Crystal & Symmetry & Functional & Remark & Formation energy [eV/atom] \\
\hline
ScSi$_{2}$ (scandium silicide) & Cmcm & r2SCAN meta-GGA & - & -0.51 \\
CoAu$_{2}$CuSn$_{4}$ intermetallic & P3m1 & GGA-PBEsol & - & -0.15 \\
Sc$_{4}$NiPt$_{2}$Cu intermetallic & R$\bar{3}$m & r2SCAN meta-GGA & - & -0.89 \\
Cd2BiPO6 & Cmc21 & HSE06 hybrid DFT & - & -1.70 \\
Ti3MoAl2 & P-3m1 & r2SCAN meta-GGA & - & -0.43 \\
PbAgTeF & P4/nmm & SevenNet-l3i5 (machine-learned potential) & - & -1.01 \\
Ta$_{2}$Ir$_{5}$Rh intermetallic & Amm2 & GGA-PBEsol & - & -0.67 \\
Ti$_{2}$MoSeTe$_{5}$ & Cm & HSE06 hybrid DFT & doubtful: it includes the strain energy of another functional's geometry & -0.58 \\